r²SCAN with HSE06 band edges predicts that MnSi in contact with InAlP2(001) (remark: this method failed a lab check: a barrier's change between two contacts on one III–V crystal; this method failed a lab check: a barrier's change between two nitrides or other such compounds on Si or Ge) has an electron barrier of 1.27 eV and a hole barrier of 0.958 eV. r²SCAN with HSE06 band edges predicts that NbSi2 in contact with AlAs(001) (remark: this method failed a lab check: a barrier's change between two contacts on one III–V crystal; this method failed a lab check: a barrier's change between two nitrides or other such compounds on Si or Ge) has an electron barrier of 0.869 eV and a hole barrier of 1.12 eV. r²SCAN+rVV10 with HSE06 band edges gives I41md NbP(001) on P-4m2 Si3Ge(110) [diamond structure (100)] (remark: this method failed a lab check: a barrier's change between two metals on one substrate) an electron barrier of 0.406 eV and a hole barrier of 0.419 eV. r²SCAN+rVV10 with HSE06 band edges gives Fm-3m VN(100) on Fm-3m ScN(100) (remark: this method failed a lab check: a barrier's change between two metals on one substrate) an electron barrier of 0.0162 eV and a hole barrier of 0.907 eV. r²SCAN+rVV10 with HSE06 band edges gives cubic CdS(111)B with an YCu5(0001) overlayer, fit 2 (remark: this method failed a lab check: a barrier's change between two metals on one substrate) an electron barrier of 0.0351 eV and a hole barrier of 2.08 eV. r²SCAN+rVV10 with HSE06 band edges gives MoSe2(0001) with an As(0001) overlayer (remark: this method failed a lab check: a barrier's change between two metals on one substrate) an electron barrier of 0.446 eV and a hole barrier of 0.955 eV. r²SCAN+rVV10 with HSE06 band edges predicts that Pnnm Pd2B(101) on P41212 SiO2(101) (remark: this method failed a lab check: a barrier's change between two metals on one substrate) has an electron barrier of 3.46 eV and a hole barrier of 4.10 eV. r²SCAN with hybrid band edges gives the MgTiO3/4H-SiC interface (remark: a learned potential made the glass; this method failed a lab check: barrier for electrons) an electron barrier of -0.497 eV. r²SCAN+rVV10 with HSE06 band edges predicts that ilmenite-type CaSnO3(01-12) with an Ag(100) overlayer, fit 2 (remark: this method failed a lab check: a barrier's change between two metals on one substrate) has an electron barrier of 1.47 eV and a hole barrier of 3.34 eV. r²SCAN with HSE06 band edges predicts that NbSi2 in contact with In2AsP(110) (remark: this method failed a lab check: a barrier's change between two contacts on one III–V crystal; this method failed a lab check: a barrier's change between two nitrides or other such compounds on Si or Ge) has an electron barrier of -0.188 eV and a hole barrier of 0.939 eV. r²SCAN+rVV10 with HSE06 band edges gives Cu2CdGeS4(010) with a PtSe2(0001) overlayer (remark: this method failed a lab check: a barrier's change between two metals on one substrate) an electron barrier of 0.934 eV and a hole barrier of 0.763 eV. r²SCAN+rVV10 with HSE06 band edges gives LiNbO2(0001) with a Na(111) overlayer (remark: this method failed a lab check: a barrier's change between two metals on one substrate) an electron barrier of 1.42 eV and a hole barrier of 0.938 eV. r²SCAN+rVV10 with HSE06 band edges predicts that Pt(111)/ML HfS2 (remark: the sheet didn't stay whole; this method failed a lab check: a barrier's change between two contacts, against spectra) has an electron barrier of 0.911 eV and a hole barrier of 1.14 eV. r²SCAN+rVV10 with HSE06 band edges gives SiS2(100) with a W5Si3(101) overlayer (remark: this method failed a lab check: a barrier's change between two metals on one substrate) an electron barrier of 1.50 eV and a hole barrier of 2.38 eV. r²SCAN+rVV10 with HSE06 band edges gives Fm-3m TiN(100) on P3121 Te(10-10) (remark: this method failed a lab check: a barrier's change between two metals on one substrate) an electron barrier of 0.234 eV and a hole barrier of 0.178 eV. r²SCAN+rVV10 with HSE06 band edges predicts that RuSb2(101) with a Nb2Se(001) overlayer (remark: this method failed a lab check: a barrier's change between two metals on one substrate) has an electron barrier of 0.245 eV and a hole barrier of 0.277 eV. r²SCAN+rVV10 with HSE06 band edges predicts that KBr(100) with a HoRh(110) overlayer (remark: this method failed a lab check: a barrier's change between two metals on one substrate; 4f levels left out) has an electron barrier of 1.27 eV and a hole barrier of 4.25 eV. r²SCAN+rVV10 with HSE06 band edges predicts that Pm-3m RuAl(100) on P41212 TeO2(101) (remark: this method failed a lab check: a barrier's change between two metals on one substrate) has an electron barrier of 2.07 eV and a hole barrier of 2.05 eV. r²SCAN+rVV10 with HSE06 band edges predicts that As(01-12)/ML ZrSe2 (remark: this method failed a lab check: a barrier's change between two contacts, against spectra) has an electron barrier of 0.236 eV and a hole barrier of 0.806 eV. r²SCAN+rVV10 with HSE06 band edges predicts that BaMoO4(001) with a Ni3S2(10-11) overlayer (remark: this method failed a lab check: a barrier's change between two metals on one substrate) has an electron barrier of 1.51 eV and a hole barrier of 4.02 eV. r²SCAN+rVV10 with HSE06 band edges gives Re(0001) on Y2SiO5(−111) an electron barrier of 3.00 eV. r²SCAN with hybrid band edges predicts that amorphous Ca2La2O5 on 4H-SiC (remark: a learned potential made the glass; this method failed a lab check: barrier for electrons) has an electron barrier of -0.136 eV. r²SCAN+rVV10 with HSE06 band edges gives LaN(100) with an YZn(100) overlayer (remark: this method failed a lab check: a barrier's change between two metals on one substrate) an electron barrier of -0.478 eV and a hole barrier of 1.12 eV. r²SCAN+rVV10 with HSE06 band edges gives Sb2Se3(101) with a Pb(100) overlayer, fit 2 (remark: this method failed a lab check: a barrier's change between two metals on one substrate) an electron barrier of -0.0247 eV and a hole barrier of 1.37 eV.